Crystal & Space group & System & Method & Volume per atom [Å^3/atom] \\
\hline
BiSb3Se3Te3 & R3m & (001) plane strained biaxially by +2.4% & PBE+D3(BJ) & 29.8 \\
GaAlNSb & Pmm2 & - & DFT-PBE & 19.0 \\